Simulation summary

orthorhombic SrRh2Al5 in Immm, #71; r2SCAN meta-GGA; reflectance at a wavelength of 450 nm 47 %; reflectance at a wavelength of 550 nm 55 %; reflectance at a wavelength of 633 nm 63 %; reflectance at a wavelength of 650 nm 66 %
Li2NiMnTi2O8 in C2/m; r²SCAN+U; minimum Li–O interatomic distance 1.91 Å; minimum Mn–O interatomic distance 1.91 Å; minimum Ti–O interatomic distance 1.94 Å; minimum Ni–O interatomic distance 2.06 Å
Y5Si4 in P21/c; r2SCAN meta-GGA; resistivity × MFP, worst axis 51.1 ×10⁻¹⁶ Ω m²; spin polarization of the current 48 %
rhombohedral Ca3MnBr8 in R-3m, #166; r²SCAN+U+rVV10; density-of-states mass of conduction electrons 0.73 m0; effective density of states for electrons at T = 300 K 1.6e+19 cm^-3; splitting between the lowest CB and the next like-spin CB 0.12 eV; hole effective mass 2.0 m0; density of states effective mass of holes 2.8 m0; effective density of states in the valence band at 300 K 1.2e+20 cm^-3